| crystal | space group | case | functional | surface energy per unit area [J/m2] |
|---|---|---|---|---|
| In3Ga2P2As3(11-20) surface | R3m, rhombohedral | 6.2 Å thin film | PET-OMAD-S (machine-learned potential) | 0.65 |